Computed values

PBEsol gives CoZrF6 in I4/m, No. 87 a ΔE_f of -2.95 eV per atom.

v2-sregTM predicts that Ti2CoPd in P4/mmm, No. 123 has a near-Fermi-level density of states (DOS, window half-width ≈ 0.2 eV) of 1.176 states/eV per atom and a ⟨v_F⟩ of 2.205 10⁵ m/s.